Simulation summary

| compound | space group | case | theory | result | expt. |
|---|---|---|---|---|---|
| cuprous oxide | C2/m | - | r2SCAN+U | mass per unit volume 6.26 g/cm3; decomposition energy ΔE<sub>d</sub> (compound minus competing phases) 49 meV/atom | Cu2O (cubic, Pn-3m): density = 6 g/cm³ |
| ScInSe<sub>2</sub> | R-3m | (0001) face | DFT (r2SCAN) | surface energy 0.1 J m-2 | - |
| Li<sub>5</sub>MgZnAs<sub>3</sub> | Cm | - | DD-RSH-CAM with spin-orbit coupling | calculated bandgap 1.9 eV | - |
| RbTaS₂ | P6₃/mmc, no. 194 | - | r2SCAN+rVV10 | mass per unit volume 6.67 g/cm3; decomposition energy ΔE<sub>d</sub> (compound minus competing phases) 72 meV/atom; crystal binding energy relative to isolated atoms 5.14 eV/atom | - |
| SnP<sub>2</sub> | P-42<sub>1</sub>m | - | hybrid DFT (HSE06) | calculated bandgap 1.5 eV | - |
| Cs<sub>5</sub>AgSi<sub>3</sub>Te<sub>9</sub> | P2<sub>1</sub>3 | - | hybrid DFT (HSE06) | calculated bandgap 2.1 eV | - |
| SrP | P-62m | - | hybrid DFT (HSE06) | calculated direct gap E<sub>g</sub>^dir 1.84 eV | - |
| magnesium hydride | P-31m | - | hybrid DFT (HSE06) | calculated direct gap E<sub>g</sub>^dir 5.87 eV; mass per unit volume 1.45 g/cm3; decomposition energy ΔE<sub>d</sub> (compound minus competing phases) 32 meV/atom | MgH2 (tetragonal, P42/mnm): density = 1.45 g/cm³ (298 K) |
| Sn<sub>2</sub>As<sub>5</sub> | C2/m | - | DFT (r2SCAN) | bulk elastic modulus 28 GPa | - |
| LaInTi2O6 | Fm-3m | - | hybrid DFT (HSE06) | net magnetization 0.0 μ_B/atom | - |
| Ta<sub>3</sub>B<sub>4</sub> | Immm | - | r2SCAN with the coupling to phonons | electronic specific heat coefficient γ calculated with r2SCAN 5.43 mJ/(mol K²) | - |
| Pd<sub>3</sub>Te<sub>4</sub> | Fd-3m | NM calculation | DFT (r2SCAN) | mass per unit volume 7.75 g/cm3; crystal binding energy relative to isolated atoms 3.39 eV/atom; D(E<sub>F</sub>) 0.60 per eV per atom | - |
| MgCrP<sub>2</sub>O<sub>7</sub> | P-1 | - | r2SCAN+U | calculated direct gap E<sub>g</sub>^dir 2.48 eV | - |
| Hf<sub>4</sub>GaSnC<sub>2</sub> | P-6m2 | - | DFT (PBEsol) | mean atomic volume 16 Å³ per atom | - |
| Ag2NiTeO6 | R3 | - | r2SCAN+U | mean atomic volume 12 Å³ per atom | - |
| BaSr<sub>5</sub>O<sub>6</sub> | C2/m | - | DFT (r2SCAN) | rigidity modulus 54 GPa; modulus of elasticity 135 GPa | - |
| NaLa<sub>2</sub>Si<sub>2</sub>SBr | R3m | - | DFT (PBEsol) | bulk elastic modulus 43 GPa | - |
| OsGeSi | Cmce | (101) face | DFT (r2SCAN) | surface energy 1.4 J m-2 | - |
| HgCdAsBr | Pmma | - | hybrid DFT (HSE06) | calculated direct gap E<sub>g</sub>^dir 2.03 eV | - |
| Cs<sub>3</sub>RbTe<sub>3</sub>S<sub>3</sub> | P1 | (2-10) face | r2SCAN+rVV10 | surface energy 0.3 J m-2 | - |
| LiNd2Te8Se2 | P-4m2 | - | DFT (r2SCAN) | a-axis plasma energy ħω_p 8.62 eV; plasma frequency ω<sub>p</sub> along b 8.62 eV; plasma frequency along the c axis 0.39 eV; average in-plane plasma frequency (r2SCAN) 8.62 eV | - |
| MgZr<sub>2</sub>S<sub>4</sub> | Fd-3m | - | DFT (r2SCAN) | lowest of the three principal plasma energies 3.20 eV; ratio of the second-largest to the largest principal plasma energy 1; solar absorptivity of a planar surface 61 %; luminous transmittance in daylight (10 nm film) 91 %; quasi-static Q<sub>LSPR</sub> (−ε<sub>1</sub>/ε<sub>2</sub>) at 633 nm 0.00; reflectance at 633 nm 5 % | - |
| Sn<sub>3</sub>Ta<sub>4</sub>O<sub>13</sub> | R3m | - | DFT (r2SCAN) | net magnetization 0.0 μ_B/atom | - |
| Mg<sub>2</sub>AuAlO<sub>4</sub> | P2/m | - | an independent-particle absorption spectrum (r2SCAN, shifted to HSE06's gap) | calculated optical absorption edge minus bandgap 0.76 eV; optical birefringence at 589 nm 0.463; refractive index at a wavelength of 589 nm 2.36 | - |
| YBeSi | P6<sub>3</sub>/mmc | - | DFT (PBEsol) | 300 K nanowire resistivity for a square cross section 8 nm on a side 27.0 uOhm cm | - |
| KAlSnSb<sub>2</sub> | P3m1 | - | hybrid DFT (HSE06) | calculated direct gap E<sub>g</sub>^dir 1.26 eV | - |
| Ge<sub>10</sub>Se<sub>3</sub> | Im-3 | - | r2SCAN+rVV10 | mass per unit volume 5.38 g/cm3; decomposition energy ΔE<sub>d</sub> (compound minus competing phases) 33 meV/atom; crystal binding energy relative to isolated atoms 3.82 eV/atom | - |
| cesium platinide | Pn-3m | - | r2SCAN+rVV10 | formation energy from the elements 0.3 eV/atom | - |
| HgZn<sub>2</sub> | Cmcm | (010) face | r2SCAN+rVV10 | surface energy 0.8 J m-2 | - |
| Fe2GeS4 | I-4 | - | DFT (r2SCAN) | formation energy from the elements -0.5 eV/atom | - |
| LuIr<sub>3</sub>B | Pm-3m | - | SCAN | mean atomic volume 14 Å³ per atom | - |
| MgWSiO<sub>6</sub> | P312 | - | DFT (r2SCAN) | calculated bandgap 2.9 eV | - |